Relaxed structures from a DFT study of Cu substituting for Co at the coincidence interface of B20 CoSi(001) with O-terminated α-quartz SiO2(0001)

They can include metastable forms and reference structures, such as a clean host or a free molecule. Learned potentials proposed many of the starting structures, and made any amorphous part.

A slab (Co81O84Si116, net moment 15.8 μB), relaxed in r2SCAN with the first 53 atoms held:
281
Lattice="8.7644 0 0 -4.3822 17.5288 0 0 0 35.24" pbc="T T F"
Si 1.779 1.91 15.223
Si 1.935 6.838 15.227
Si 5.923 9.866 15.174
Si 1.665 12.05 15.224
Si -2.712 14.77 15.237
Si 5.79 0.029 15.268
Si 5.902 5.007 15.296
O 5.599 11.293 15.894
O 2.257 5.487 15.989
O 2.32 0.68 16.086
O -2.026 13.551 16.119
O 5.605 1.396 16.151
O 0.958 2.953 16.174
O -3.425 15.816 16.23
O 1.158 16.252 16.186
O 5.63 6.295 16.271
O 6.083 8.739 16.335
O 1.351 13.187 16.349
O 1.503 8 16.36
O 1.635 10.843 16.373
O 6.093 3.86 16.478
Si -2.283 12.115 17.011
Si 5.41 2.585 17.376
Si 5.689 7.503 17.513
Co 2.191 9.478 17.699
Si 1.246 11.928 17.727
Si 1.324 3.064 17.773
Si 1.353 16.142 17.834
Si -3.097 16.15 17.826
Co 2.169 0.791 17.932
Co 6.529 5.221 17.875
Co 2.159 5.287 17.875
Si 1.224 7.343 17.906
Co -2.199 9.685 18.043
Co 2.145 14.01 18.05
Co 6.538 0.801 18.093
Co -2.212 14.024 18.121
Si -0.047 0.686 18.599
Si -0.047 5.081 18.567
Si -0.059 9.455 18.641
Si 4.325 13.792 18.649
Co 3.506 2.916 18.703
Si 4.292 5.077 18.677
Si 4.324 9.534 18.676
Co -0.844 11.763 18.687
Si 4.316 0.619 18.761
Co 7.871 2.94 18.836
Co -0.959 7.318 18.767
Co 3.523 7.393 18.766
Si -0.055 13.936 18.759
Co 3.342 11.687 18.855
Co -0.933 16.084 18.909
Co 3.48 16.097 18.883
O 3.844 3.489 6.538
O -0.764 5.771 6.506
O 3.688 8.127 6.61
O -0.454 11.112 6.558
O -0.418 16.076 6.575
O 7.138 1.266 6.732
O 3.516 12.849 6.784
O 1.088 4.45 7.75
O 6.395 2.262 7.753
O 1.148 9.534 7.789
O 1.085 14.441 7.926
O 2.405 15.055 7.935
O 2.388 5.028 8.036
Si -0.183 5.532 7.993
Si 3.531 3.784 8.101
Si 3.53 8.8 8.071
O 2.455 10.098 8.081
Si -0.075 10.658 8.058
Si 3.466 13.757 8.115
Si -0.1 15.623 8.087
Si 7.649 1.363 8.268
O 4.853 14.471 8.534
O 0.299 1.999 8.614
O 4.866 9.469 8.675
O 0.43 6.813 8.756
O -1.314 9.951 8.806
O -1.335 14.916 8.845
O 2.893 2.533 8.914
O 4.758 4.418 8.934
O 7.416 4.907 8.925
O 0.468 11.816 9.04
O 0.448 16.806 9.044
O 3.003 7.641 9.073
O 7.361 0.179 9.313
O 2.985 12.823 9.346
Si 6.142 9.565 9.65
Si -2.713 14.598 9.604
Si 1.507 2.201 9.672
Si 6.116 4.527 9.796
Si 1.615 7.2 9.771
Si 1.658 12.227 10.036
Si 1.663 17.111 10.049
O 6.433 8.153 10.387
O -2.513 13.224 10.434
O 1.641 0.843 10.514
O 6.429 3.108 10.526
O 1.102 8.459 10.646
O 1.17 3.412 10.687
O -3.09 15.757 10.664
O 1.901 5.976 10.786
O 5.811 10.656 10.804
O 2.121 15.774 10.827
O 5.869 5.641 10.95
O 2.117 10.936 10.896
O 5.529 0.691 11.113
O 1.07 13.341 11.062
Si -2.838 12.091 11.519
Si -2.984 17.125 11.494
Si 1.472 4.677 11.626
Si 6.085 7.115 11.561
Si 1.506 9.65 11.633
Si 5.979 2.115 11.723
Si 1.544 14.668 11.845
O 4.732 7.598 12.311
O 4.551 12.432 12.309
O 0.103 4.942 12.45
O 0.129 10.05 12.371
O 4.408 17.281 12.363
O 4.732 2.749 12.515
O -1.694 17.083 12.464
O 2.692 4.415 12.649
O -1.658 12.009 12.643
O 0.271 15.273 12.617
O 7.237 1.895 12.721
O -1.485 7.053 12.669
O 2.619 9.187 12.702
O 2.718 14.29 12.895
Si 8.181 0.796 13.449
Si 3.839 8.402 13.372
Si -0.638 11.012 13.387
Si -0.65 16.326 13.415
Si 3.779 3.596 13.491
Si -0.538 6.01 13.468
Si 3.832 13.283 13.467
O 0.699 1.521 14.086
O 0.285 17.455 14.109
O 0.655 6.791 14.222
O 4.75 9.492 14.163
O 0.442 11.906 14.204
O 4.721 4.652 14.303
O 4.941 14.137 14.267
O -1.427 10.051 14.434
O 3.053 2.633 14.541
O 3.241 7.379 14.456
O 3.068 12.245 14.478
O -1.494 15.452 14.476
O 7.267 0.054 14.585
O 7.304 5.21 14.551
Co 1.252 2.029 20.029
Si 6.481 4.249 20.012
Si 2.148 4.278 20.017
Co 1.259 6.412 20.05
Co 5.62 6.396 20.031
Si 2.135 8.647 20.026
Co 1.221 10.75 19.993
Co 5.626 2.049 20.09
Si 6.481 8.627 20.068
Co 5.624 10.805 20.118
Si -2.289 12.991 20.095
Si 2.108 13.039 20.112
Co -3.169 15.183 20.121
Si -2.276 17.416 20.118
Si 2.132 17.416 20.131
Co 1.238 15.194 20.171
Si 3.482 2.075 20.886
Si 7.876 2.075 20.913
Si -0.889 6.434 20.856
Si 3.491 6.446 20.872
Si -0.915 10.829 20.859
Si 3.488 10.824 20.909
Co 0.028 4.194 20.952
Co 4.38 4.19 20.951
Co 0.005 8.586 20.964
Co 4.384 8.582 20.98
Co 0.006 12.948 20.995
Co 4.359 12.954 21.034
Si -0.915 15.207 20.97
Si 3.488 15.213 20.952
Co 0.002 17.352 21.048
Co 4.383 17.363 21.039
Co 2.184 5.116 22.215
Co 6.562 5.118 22.185
Co -2.212 9.502 22.232
Co 2.184 9.517 22.206
Co 2.178 0.764 22.26
Co 6.564 0.75 22.269
Si 1.303 2.883 22.305
Si 5.679 2.884 22.307
Si 1.31 7.249 22.263
Si 5.695 7.251 22.271
Si 1.286 11.625 22.295
Si 5.694 11.642 22.332
Co -2.224 13.883 22.262
Co 2.188 13.879 22.279
Si -3.085 16.034 22.339
Si 1.293 16.034 22.377
Si -0.07 5.084 23.077
Si 4.315 5.072 23.083
Co -0.943 7.318 23.13
Co 3.445 7.311 23.128
Si -0.089 9.45 23.099
Si 4.319 9.451 23.129
Si -0.087 13.842 23.126
Si -0.086 0.708 23.176
Si 4.292 0.687 23.199
Co 3.447 2.923 23.176
Co 7.816 2.955 23.153
Co -0.943 11.672 23.172
Co 3.426 11.697 23.184
Si 4.319 13.844 23.168
Co -0.964 16.113 23.198
Co 3.406 16.094 23.213
Co 5.594 2.026 24.438
Co 1.244 6.385 24.392
Co 5.63 6.386 24.405
Co 1.289 10.694 24.38
Co 1.245 2.022 24.464
Si 2.115 4.235 24.458
Si 6.516 4.259 24.503
Si 2.151 8.592 24.486
Si 6.52 8.62 24.521
Co 5.619 10.763 24.477
Si -2.26 13.009 24.527
Co 1.267 15.118 24.486
Co -3.146 15.179 24.462
Si 2.097 12.927 24.566
Si -2.277 17.387 24.648
Si 2.088 17.37 24.67
Si -0.911 15.159 25.247
Si 7.861 2.111 25.303
Co -0.004 4.246 25.328
Co 4.383 4.224 25.318
Si -0.862 6.456 25.298
Si 3.518 6.467 25.296
Co 0.018 8.582 25.323
Co 4.378 8.575 25.335
Co -0.076 13.016 25.303
Si 3.475 2.088 25.36
Si -0.811 10.806 25.352
Si 3.455 10.834 25.389
Co 4.412 12.926 25.373
Si 3.566 15.197 25.39
Co 4.304 17.409 25.374
Co -0.05 17.332 25.497
Co 2.165 5.174 26.502
Co 6.554 5.192 26.586
Co 2.191 9.422 26.626
Co -2.21 9.528 26.621
Co 2.267 13.78 26.591
Co 2.179 0.813 26.749
Co 6.501 0.978 26.673
Co -2.307 13.972 26.686
Co 0.97 11.436 26.797
Si 1.25 2.959 26.878
Si 5.643 3.06 26.941
Si 1.259 7.277 26.897
Si 5.647 7.306 26.871
Si 5.629 11.621 26.945
Co 2.252 16.178 27.005
Co 0.154 14.768 27.227
Co -3.774 16.076 27.284
Co -0.929 7.35 27.439
Si -1.5 16.275 27.385
Si -0.111 0.854 27.462
Si 4.386 0.962 27.523
Co 7.854 3.05 27.455
Co 3.417 3.111 27.498
Si 4.404 5.189 27.478
Co 3.44 7.276 27.471
Si 4.331 9.452 27.541
Co 3.4 11.666 27.539
Si -0.768 12.631 27.511
Si -0.041 5.174 27.575
Si -0.072 9.457 27.555
Si 4.312 13.825 27.562
Si 1.409 12.999 28.51
Si 2.412 5.584 28.78
Si 1.81 10.553 28.823

A slab (Co80CuO84Si116, net moment 19.7 μB), relaxed in r2SCAN with the first 53 atoms held:
281
Lattice="8.7644 0 0 -4.3822 17.5288 0 0 0 35.24" pbc="T T F"
Si 1.779 1.91 15.223
Si 1.935 6.838 15.227
Si 5.923 9.866 15.174
Si 1.665 12.05 15.224
Si -2.712 14.77 15.237
Si 5.79 0.029 15.268
Si 5.902 5.007 15.296
O 5.599 11.293 15.894
O 2.257 5.487 15.989
O 2.32 0.68 16.086
O -2.026 13.551 16.119
O 5.605 1.396 16.151
O 0.958 2.953 16.174
O -3.425 15.816 16.23
O 1.158 16.252 16.186
O 5.63 6.295 16.271
O 6.083 8.739 16.335
O 1.351 13.187 16.349
O 1.503 8 16.36
O 1.635 10.843 16.373
O 6.093 3.86 16.478
Si -2.283 12.115 17.011
Si 5.41 2.585 17.376
Si 5.689 7.503 17.513
Co 2.191 9.478 17.699
Si 1.246 11.928 17.727
Si 1.324 3.064 17.773
Si 1.353 16.142 17.834
Si -3.097 16.15 17.826
Co 2.169 0.791 17.932
Co 6.529 5.221 17.875
Co 2.159 5.287 17.875
Si 1.224 7.343 17.906
Co -2.199 9.685 18.043
Co 2.145 14.01 18.05
Co 6.538 0.801 18.093
Co -2.212 14.024 18.121
Si -0.047 0.686 18.599
Si -0.047 5.081 18.567
Si -0.059 9.455 18.641
Si 4.325 13.792 18.649
Co 3.506 2.916 18.703
Si 4.292 5.077 18.677
Si 4.324 9.534 18.676
Co -0.844 11.763 18.687
Si 4.316 0.619 18.761
Co 7.871 2.94 18.836
Co -0.959 7.318 18.767
Co 3.523 7.393 18.766
Si -0.055 13.936 18.759
Co 3.342 11.687 18.855
Co -0.933 16.084 18.909
Co 3.48 16.097 18.883
O 3.841 3.497 6.537
O -0.764 5.773 6.506
O 3.692 8.12 6.613
O -0.445 11.118 6.559
O -0.392 16.163 6.602
O 7.127 1.287 6.726
O 3.471 12.951 6.712
O 6.382 2.272 7.756
O 1.078 4.445 7.755
O 1.142 9.525 7.781
O 2.359 15.035 7.901
O 2.378 5.024 8.036
Si -0.191 5.532 7.995
O 1.042 14.423 8.009
Si 3.523 3.782 8.101
Si 3.526 8.789 8.073
O 2.448 10.085 8.079
Si -0.079 10.65 8.059
Si 3.443 13.763 8.104
Si -0.117 15.638 8.098
Si 7.634 1.366 8.265
O 4.83 14.462 8.539
O 0.284 1.998 8.621
O 4.855 9.467 8.683
O 0.424 6.811 8.76
O -1.324 9.939 8.793
O -1.361 14.916 8.827
O 2.882 2.529 8.908
O 4.748 4.414 8.94
O 7.405 4.909 8.923
O 3 7.631 9.075
O 0.459 11.796 9.056
O 0.416 16.817 9.071
O 7.341 0.173 9.297
O 2.977 12.816 9.331
Si 6.138 9.56 9.649
Si -2.729 14.595 9.601
Si 1.5 2.197 9.671
Si 6.108 4.524 9.797
Si 1.61 7.197 9.774
Si 1.657 12.222 10.035
Si 1.652 17.112 10.054
O 6.43 8.148 10.385
O -2.519 13.221 10.43
O 1.637 0.838 10.511
O 6.427 3.106 10.527
O 1.101 8.461 10.645
O 1.168 3.408 10.688
O -3.099 15.752 10.664
O 1.895 5.974 10.79
O 5.817 10.653 10.805
O 2.116 15.768 10.816
O 2.127 10.934 10.896
O 5.864 5.638 10.952
O 5.537 0.688 11.129
O 1.072 13.333 11.066
Si -2.837 12.089 11.518
Si -2.987 17.121 11.493
Si 1.47 4.672 11.628
Si 6.084 7.112 11.562
Si 1.509 9.65 11.632
Si 5.983 2.117 11.729
Si 1.545 14.664 11.841
O 4.734 7.596 12.315
O 4.553 12.429 12.31
O 0.131 10.054 12.369
O 4.405 17.281 12.363
O 4.734 2.75 12.519
O 0.102 4.935 12.454
O -1.696 17.078 12.462
O 2.692 4.413 12.649
O -1.656 12.011 12.642
O 0.273 15.273 12.614
O 7.242 1.902 12.726
O -1.482 7.05 12.666
O 2.617 9.182 12.703
O 2.721 14.292 12.89
Si 8.181 0.796 13.449
Si 3.839 8.401 13.373
Si -0.637 11.013 13.386
Si -0.65 16.324 13.413
Si 3.779 3.597 13.493
Si -0.537 6.008 13.468
Si 3.832 13.283 13.466
O 0.701 1.519 14.086
O 0.284 17.454 14.109
O 0.656 6.79 14.221
O 4.749 9.493 14.164
O 0.441 11.906 14.206
O 4.72 4.654 14.304
O 4.941 14.137 14.267
O -1.429 10.051 14.431
O 3.054 2.634 14.543
O 3.243 7.378 14.458
O 3.067 12.246 14.476
O -1.493 15.45 14.474
O 7.267 0.055 14.585
O 7.304 5.21 14.552
Co 1.25 2.033 20.025
Si 6.475 4.247 20.01
Si 2.147 4.276 20.019
Co 5.619 6.394 20.035
Si 2.136 8.647 20.028
Co 1.222 10.75 19.993
Co 5.62 2.049 20.089
Co 1.254 6.404 20.055
Si 6.481 8.626 20.069
Co 5.627 10.804 20.116
Si -2.287 12.989 20.095
Si 2.109 13.036 20.113
Co -3.167 15.185 20.118
Si -2.28 17.415 20.117
Si 2.13 17.415 20.128
Co 1.239 15.191 20.169
Si 3.476 2.074 20.888
Si 7.872 2.07 20.905
Co 4.374 4.193 20.95
Si -0.893 6.438 20.86
Si 3.491 6.445 20.877
Si -0.914 10.829 20.861
Si 3.49 10.821 20.909
Si 3.489 15.206 20.945
Co 0.022 4.186 20.97
Co 0.008 8.586 20.967
Co 4.384 8.579 20.977
Co 0.008 12.946 20.998
Co 4.361 12.948 21.026
Si -0.915 15.206 20.966
Co 0.01 17.353 21.045
Co 4.373 17.359 21.036
Co 2.176 5.114 22.218
Co 6.564 5.112 22.185
Co -2.211 9.498 22.228
Co 2.18 9.519 22.21
Co 2.164 0.76 22.255
Co 6.569 0.761 22.276
Si 1.306 2.881 22.308
Si 5.663 2.887 22.3
Si 1.309 7.248 22.267
Si 5.693 7.25 22.279
Si 1.289 11.63 22.305
Si 5.706 11.643 22.331
Co -2.21 13.875 22.261
Co 2.19 13.883 22.278
Si -3.087 16.024 22.331
Si 1.292 16.032 22.378
Si -0.075 5.084 23.088
Si 4.311 5.07 23.093
Co -0.942 7.315 23.13
Co 3.451 7.304 23.131
Si 4.332 9.45 23.121
Si -0.093 9.47 23.097
Si -0.075 13.849 23.13
Si -0.076 0.693 23.175
Si 4.272 0.693 23.18
Co 3.438 2.929 23.175
Co 7.785 2.95 23.163
Co -0.931 11.689 23.181
Co 3.429 11.693 23.174
Si 4.329 13.823 23.155
Co -0.966 16.108 23.186
Co 3.412 16.078 23.205
Co 5.598 2.003 24.433
Co 1.244 6.383 24.406
Co 5.633 6.38 24.414
Si 2.155 8.607 24.435
Co 1.276 10.722 24.414
Co -3.144 15.146 24.447
Co 1.238 2.022 24.464
Si 2.119 4.242 24.494
Si 6.506 4.264 24.53
Si 6.523 8.625 24.513
Co 5.638 10.766 24.47
Co 1.296 15.129 24.503
Si 2.137 12.949 24.564
Si -2.229 13.005 24.582
Si -2.294 17.376 24.625
Si 2.106 17.37 24.648
Si -0.954 15.163 25.213
Si 3.459 2.082 25.349
Si 7.871 2.096 25.31
Co -0.012 4.241 25.33
Co 4.374 4.228 25.342
Si 3.524 6.448 25.311
Si -0.875 6.464 25.31
Co -0.004 8.609 25.289
Co 4.399 8.555 25.343
Co -0.022 13.047 25.326
Si 3.514 10.838 25.355
Si -0.801 10.871 25.425
Co 4.422 12.946 25.399
Si 3.553 15.125 25.371
Co 4.304 17.386 25.358
Co -0.038 17.351 25.481
Co 2.239 9.444 26.538
Co 2.17 5.167 26.577
Co 6.556 5.212 26.618
Si 1.305 7.342 26.617
Co -2.184 9.528 26.618
Co 2.141 0.796 26.725
Co 6.479 0.972 26.664
Co 2.191 13.699 26.721
Co 1.126 11.49 26.847
Co -2.217 13.945 26.798
Si 1.247 2.967 26.888
Si 5.664 7.308 26.945
Co 2.402 16.231 26.946
Si 5.63 3.087 27
Si 5.72 11.645 26.957
Co 0.296 15.13 27.069
Si -0.133 0.843 27.441
Co 7.835 3.013 27.442
Cu -3.753 16.042 27.362
Si -1.461 16.345 27.429
Si 4.369 0.954 27.511
Co 3.428 3.045 27.476
Si 4.305 5.185 27.526
Co 3.41 7.317 27.489
Co -0.835 7.365 27.491
Si -0.054 9.518 27.52
Si 4.369 9.453 27.524
Co 3.471 11.593 27.495
Si -0.078 5.098 27.584
Si -0.277 13.036 27.629
Si 4.319 13.74 27.645
Si 1.576 6.38 28.742
Si 1.981 10.374 28.736
Si 1.972 14.846 28.734

A slab (Co80CuO84Si116, net moment 15.8 μB), relaxed in r2SCAN with the first 53 atoms held:
281
Lattice="8.7644 0 0 -4.3822 17.5288 0 0 0 35.24" pbc="T T F"
Si 1.779 1.91 15.223
Si 1.935 6.838 15.227
Si 5.923 9.866 15.174
Si 1.665 12.05 15.224
Si -2.712 14.77 15.237
Si 5.79 0.029 15.268
Si 5.902 5.007 15.296
O 5.599 11.293 15.894
O 2.257 5.487 15.989
O 2.32 0.68 16.086
O -2.026 13.551 16.119
O 5.605 1.396 16.151
O 0.958 2.953 16.174
O -3.425 15.816 16.23
O 1.158 16.252 16.186
O 5.63 6.295 16.271
O 6.083 8.739 16.335
O 1.351 13.187 16.349
O 1.503 8 16.36
O 1.635 10.843 16.373
O 6.093 3.86 16.478
Si -2.283 12.115 17.011
Si 5.41 2.585 17.376
Si 5.689 7.503 17.513
Co 2.191 9.478 17.699
Si 1.246 11.928 17.727
Si 1.324 3.064 17.773
Si 1.353 16.142 17.834
Si -3.097 16.15 17.826
Co 2.169 0.791 17.932
Co 6.529 5.221 17.875
Co 2.159 5.287 17.875
Si 1.224 7.343 17.906
Co -2.199 9.685 18.043
Co 2.145 14.01 18.05
Co 6.538 0.801 18.093
Co -2.212 14.024 18.121
Si -0.047 0.686 18.599
Si -0.047 5.081 18.567
Si -0.059 9.455 18.641
Si 4.325 13.792 18.649
Co 3.506 2.916 18.703
Si 4.292 5.077 18.677
Si 4.324 9.534 18.676
Co -0.844 11.763 18.687
Si 4.316 0.619 18.761
Co 7.871 2.94 18.836
Co -0.959 7.318 18.767
Co 3.523 7.393 18.766
Si -0.055 13.936 18.759
Co 3.342 11.687 18.855
Co -0.933 16.084 18.909
Co 3.48 16.097 18.883
O 3.848 3.492 6.538
O -0.758 5.776 6.504
O 3.689 8.124 6.61
O -0.443 11.115 6.556
O -0.413 16.076 6.572
O 7.139 1.27 6.731
O 3.517 12.85 6.78
O 1.089 4.451 7.748
O 6.396 2.264 7.755
O 1.152 9.533 7.788
O 1.086 14.44 7.928
O 2.407 15.053 7.934
O 2.389 5.029 8.037
Si -0.181 5.534 7.993
Si 3.533 3.786 8.101
Si 3.533 8.797 8.069
O 2.459 10.096 8.08
Si -0.071 10.658 8.056
Si 3.468 13.755 8.112
Si -0.097 15.623 8.085
Si 7.65 1.363 8.268
O 4.856 14.467 8.53
O 0.301 1.999 8.614
O 4.869 9.467 8.673
O 0.432 6.813 8.758
O -1.312 9.95 8.801
O -1.332 14.917 8.842
O 2.894 2.534 8.912
O 4.758 4.42 8.936
O 7.416 4.909 8.922
O 0.47 11.815 9.041
O 0.45 16.807 9.041
O 3.006 7.64 9.072
O 7.363 0.179 9.311
O 2.986 12.824 9.345
Si 6.145 9.568 9.647
Si -2.712 14.603 9.601
Si 1.508 2.206 9.672
Si 6.117 4.529 9.795
Si 1.617 7.203 9.772
Si 1.659 12.229 10.037
Si 1.664 17.113 10.047
O 6.436 8.159 10.39
O -2.51 13.235 10.443
O 1.643 0.855 10.524
O 6.432 3.111 10.527
O 1.104 8.465 10.642
O 1.169 3.422 10.68
O -3.093 15.769 10.65
O 1.904 5.984 10.792
O 5.813 10.664 10.796
O 2.12 15.776 10.827
O 5.872 5.646 10.948
O 2.119 10.94 10.899
O 5.529 0.694 11.109
O 1.069 13.343 11.061
Si -2.836 12.094 11.519
Si -2.984 17.128 11.493
Si 1.473 4.681 11.626
Si 6.086 7.119 11.561
Si 1.507 9.652 11.633
Si 5.98 2.116 11.722
Si 1.545 14.668 11.844
O 4.732 7.6 12.309
O 4.552 12.429 12.31
O 0.102 4.944 12.449
O 0.128 10.05 12.371
O 4.409 17.28 12.365
O 4.733 2.75 12.515
O -1.692 17.078 12.462
O 2.691 4.415 12.649
O -1.657 12.008 12.643
O 0.274 15.272 12.621
O 7.237 1.894 12.72
O -1.486 7.055 12.671
O 2.617 9.187 12.703
O 2.721 14.29 12.892
Si 8.181 0.795 13.448
Si 3.839 8.402 13.372
Si -0.638 11.011 13.387
Si -0.649 16.325 13.415
Si 3.779 3.596 13.491
Si -0.539 6.011 13.469
Si 3.832 13.283 13.467
O 0.698 1.521 14.087
O 0.284 17.456 14.11
O 0.655 6.792 14.223
O 4.75 9.492 14.163
O 0.442 11.905 14.204
O 4.72 4.652 14.303
O 4.942 14.137 14.266
O -1.427 10.051 14.434
O 3.053 2.632 14.54
O 3.242 7.378 14.456
O 3.068 12.246 14.478
O -1.494 15.452 14.476
O 7.267 0.054 14.585
O 7.303 5.21 14.55
Co 1.252 2.033 20.025
Si 6.477 4.249 20.009
Si 2.147 4.278 20.018
Co 5.62 6.395 20.034
Si 2.136 8.648 20.031
Co 1.224 10.751 19.995
Co 5.621 2.05 20.087
Co 1.258 6.405 20.055
Si 6.483 8.627 20.071
Co 5.625 10.804 20.119
Si -2.288 12.988 20.097
Si 2.109 13.036 20.114
Co -3.168 15.181 20.12
Si -2.279 17.413 20.115
Si 2.131 17.415 20.125
Co 1.238 15.191 20.167
Si 3.478 2.075 20.885
Si 7.875 2.071 20.902
Co 4.375 4.194 20.948
Si -0.89 6.44 20.859
Si 3.49 6.447 20.877
Si -0.912 10.828 20.863
Si 3.488 10.825 20.915
Si 3.489 15.206 20.945
Co 0.023 4.188 20.965
Co 0.009 8.588 20.969
Co 4.384 8.581 20.98
Co 0.007 12.945 20.998
Co 4.361 12.95 21.035
Si -0.916 15.201 20.966
Co 0.008 17.352 21.043
Co 4.376 17.358 21.031
Co 2.167 0.759 22.25
Co 2.179 5.113 22.221
Co 6.566 5.114 22.183
Co -2.213 9.501 22.233
Co 2.183 9.524 22.217
Co 6.57 0.76 22.269
Si 1.308 2.883 22.303
Si 5.668 2.89 22.293
Si 1.311 7.249 22.267
Si 5.693 7.249 22.279
Si 1.295 11.638 22.312
Si 5.698 11.642 22.338
Co -2.219 13.876 22.271
Co 2.192 13.883 22.276
Si -3.093 16.021 22.338
Si 1.295 16.03 22.366
Si -0.072 5.083 23.085
Si 4.311 5.068 23.092
Co -0.94 7.311 23.128
Co 3.45 7.303 23.133
Si -0.088 9.467 23.099
Si 4.327 9.453 23.127
Si -0.076 13.837 23.131
Si -0.074 0.696 23.163
Si 4.275 0.69 23.177
Co 3.439 2.927 23.169
Co 7.793 2.951 23.154
Co -0.933 11.681 23.184
Co 3.422 11.713 23.198
Si 4.324 13.836 23.169
Co -0.972 16.104 23.178
Co 3.419 16.08 23.202
Co 5.606 2.013 24.417
Co 1.247 6.378 24.407
Co 5.634 6.373 24.414
Si 2.159 8.61 24.443
Co 1.284 10.726 24.412
Co 1.238 2.016 24.456
Si 2.121 4.234 24.493
Si 6.509 4.259 24.524
Si 6.52 8.614 24.51
Co 5.635 10.76 24.478
Co 1.301 15.115 24.461
Co -3.15 15.156 24.486
Si -2.243 12.993 24.562
Si -2.285 17.379 24.617
Si 2.098 17.374 24.611
Si 2.15 12.974 24.664
Si -0.916 15.154 25.197
Si 3.471 2.069 25.338
Si 7.872 2.102 25.299
Co -0.009 4.235 25.332
Co 4.377 4.218 25.339
Si 3.525 6.439 25.312
Si -0.874 6.455 25.308
Co 4.395 8.548 25.345
Co 0.001 8.595 25.288
Co -0.03 13.026 25.34
Si -0.799 10.837 25.407
Si 3.508 10.838 25.374
Co 4.404 12.963 25.412
Si 3.519 15.12 25.399
Co -0.036 17.351 25.445
Co 4.303 17.384 25.359
Co 6.487 0.973 26.642
Co 2.174 5.153 26.576
Co 6.558 5.197 26.616
Si 1.306 7.331 26.624
Co 2.226 9.446 26.555
Co -2.182 9.501 26.615
Co 2.146 0.792 26.707
Co -2.195 13.914 26.746
Co 2.212 16.24 26.822
Si 1.254 2.96 26.888
Si 5.662 7.29 26.942
Co 1.056 11.467 26.857
Si 5.739 11.602 26.925
Si 5.633 3.071 26.998
Cu 2.169 13.679 27.034
Co 0.209 15.12 27.091
Co -3.872 16.027 27.288
Si -0.108 0.835 27.441
Si -1.601 16.288 27.371
Si 4.369 0.894 27.493
Co 3.436 3.014 27.467
Co 7.84 3.003 27.451
Si 4.305 5.164 27.526
Co -0.838 7.348 27.49
Co 3.411 7.3 27.488
Si 4.364 9.429 27.532
Si -0.066 9.496 27.531
Co 3.509 11.563 27.52
Si -0.073 5.089 27.585
Si -0.334 12.995 27.64
Si 4.505 13.618 27.68
Si 1.59 6.36 28.746
Si 1.946 10.429 28.738
Si 3.046 15.309 28.666
